compound & case & theory & result \\
\hline
second transition state in the aqueous cleavage of the In-O bond of In(OH)2(H2O)-OZn(OH)(H2O)2 (a cluster model of an oxide of In, Ga, Zn or Sn, such as IGZO or ITO) by HF with H3O⁺ & 3 further explicit waters, etchant at 1 mol/L, its parts already together, a path on which the metal first binds the new group; at this point: In-O breaks and H transfer & ωB97M-V/SMD//B3LYP-D4 & WBI(In–O_leaving) 0.15; intrinsic atomic orbital (IAO) charge on the In center 1.61 e; IAO-derived partial atomic charge on the O being displaced -0.89 e \\
second transition state in the aqueous cleavage of the In-O bond of [In(OH)3-OSi(OH)3]⁻ (a cluster model of a silicate of In) by HF & 3 further explicit waters, etchant at 1 mol/L, a path on which the metal first binds the new group; at this point: 2 H transfers & ωB97M-V/SMD//B3LYP-D4 & WBI(In–O_leaving) 0.25 \\